Calculated properties

Compound; Symmetry; System; Functional; Remark; Mean density of states in a window of roughly ±0.4 eV centred on E_F [states/eV per atom]
CuHf₃; No. 123; substitutional Zn on the Cu site, 1/8 substitution; HSE; -; 0.693
SrPt3Ga2; P6/mmm; -; HSE; doubtful; 0.172